Computed values

When a two-dimensional (2D) nanosheet of S2 Se4 Sn3 is calculated with PBEsol, the energy of formation is -0.35 eV per atom.
We ran vdW-DF on Hf1 O8 Si3 (space group #5) and found that its energy of formation is -2.94 eV per atom.
We ran PBE on TiTa2NbC4 (space group P2/m) and found that its energy of formation is -0.74 eV per atom.
When Ge1 S1 Se1 (space group #10) is calculated with PET-OMAD-S (machine-learned potential) (remark: doubtful: it includes the strain energy of another functional's geometry), the energy of formation is -0.22 eV per atom.
When indium mononitride (space group #216) is calculated with LDA, the energy of formation is -0.20 eV per atom. Experiment gives InN (P63mc) a formation enthalpy of -17 kJ/mol.
When Mo2 Ta1 Ti1 (space group #44) is calculated with PET-OMAD-S (machine-learned potential), the energy of formation is -0.16 eV per atom.
We ran r2SCAN on Al3 Co2 Ga3 Pt2 (space group #6) (remark: doubtful: it includes the strain energy of another functional's geometry) and found that its energy of formation is -0.56 eV per atom.
When Be1 Br1 Cl1 (space group #46) is calculated with rev-vdW-DF2, the energy of formation is -1.41 eV per atom.
When Pb1 Sb2 Te4 (space group #166) is calculated with LDA (remark: doubtful: it includes the strain energy of another functional's geometry), the energy of formation is -0.16 eV per atom.
We ran PBEsol on GeCSi6 (space group Cm) (remark: doubtful: it includes the strain energy of another functional's geometry) and found that its energy of formation is 0.17 eV per atom.
We ran TPSS on a two-dimensional (2D) nanosheet of Pt3 S2 Se6 Sn1 (remark: doubtful: it includes the strain energy of another functional's geometry) and found that its energy of formation is -0.35 eV per atom.
When Cd1 Mg3 (space group #221) is calculated with SevenNet-0 (machine-learned potential), the energy of formation is -0.06 eV per atom. As measured, Cd1 Mg3 (P63/mmc) has a formation enthalpy of -22.6 kJ/mol, or -0.0586 eV/atom (298 K).
When Br1 Cl2 Mg6 P3 (space group #155) is calculated with PET-OMAD-S+D3(BJ) (machine-learned potential), the energy of formation is -0.90 eV per atom.
We ran PBE on monoclinic CuF2 (space group P21/c) (remark: doubtful: it includes the strain energy of another functional's geometry) and found that its energy of formation is -1.42 eV per atom. In experiments on it, the formation enthalpy is -1.862 eV/atom (single crystal, 298.15 K, fluorine combustion calorimetry).
When beta-gallium sesquiselenide (space group #9) is calculated with RPBE (remark: doubtful: it includes the strain energy of another functional's geometry), the energy of formation is -0.55 eV per atom. Experiment gives Ga2Se3 (phase not stated) a formation enthalpy of -405.85 kJ/mol (298 K).
When Pb2 S1 Se1 (space group #166) is calculated with SevenNet-0 (machine-learned potential), the energy of formation is -0.56 eV per atom.
When Nb1 Se4 W1 (space group #31) is calculated with LDA (remark: doubtful: it includes the strain energy of another functional's geometry), the energy of formation is -0.62 eV per atom.
When Ge3Sn (space group P3m1) is calculated with WC (remark: doubtful: it includes the strain energy of another functional's geometry), the energy of formation is 0.06 eV per atom.
We ran PET-OMAD-S (machine-learned potential) on N2 V1 W1 (space group #44) and found that its energy of formation is -0.96 eV per atom.
We ran PBEsol on Ga3Al5Sb2As6 (space group Cm) (remark: doubtful: it includes the strain energy of another functional's geometry) and found that its energy of formation is -0.30 eV per atom.
We ran r2SCAN+D3(BJ) on O4 Si1 Sn1 (space group #4) (remark: doubtful: it includes the strain energy of another functional's geometry) and found that its energy of formation is -2.18 eV per atom.
When Al1 Ga1 In2 S6 (space group #146) is calculated with PBE, the energy of formation is -0.64 eV per atom.
We ran PBEsol on C2 Nb1 Ta1 (space group #187) and found that its energy of formation is -0.23 eV per atom.
We ran r2SCAN+D4 on In4 S2 Se1 Te1 (space group #6) (remark: doubtful: it includes the strain energy of another functional's geometry) and found that its energy of formation is -0.64 eV per atom.